First-principles data

According to HSE06 hybrid DFT, Sc3InS6 (space group R3) has a theoretical widest gap near the Fermi level of 2.413 eV and a theoretical gap between filled and empty levels of 2.413 eV. At the PET-OMat-S (machine-learned potential) level, Nb5VCoRh (space group Pmm2) shows a formation energy of -0.1 eV/atom.